| formula | theory | work of separation [J/m²] | shortest distance across [Å] | contact potential [eV] |
|---|---|---|---|---|
| Pm-3m SmRh(100) grown on P4_12_12 Ti5Si4(001) | r2SCAN+rVV10 | 4.88 | 2.29 | 0.05 |